Computed values

When Hg(OH)F (#19) (for T = 300 K) is calculated with r²SCAN, the frequency below which heat is carried (50%) is 38 cm-1 and the frequency below which heat is carried (90%) is 112 cm-1.

When NaLi2Ba3H9 (#164) (for T = 300 K) is calculated with r²SCAN, the frequency below which heat is carried (50%) is 55 cm-1 and the frequency below which heat is carried (90%) is 100 cm-1.

We ran r²SCAN+rVV10 on MgBeTe2 (Pmn21) (at 300 K) and found that its frequency below which heat is carried (50%) is 46 cm-1 and its frequency below which heat is carried (90%) is 98 cm-1.

When V5S6 (#163) (for T = 600 K) is calculated with r²SCAN, the frequency below which heat is carried (50%) is 75 cm-1 and the frequency below which heat is carried (90%) is 153 cm-1.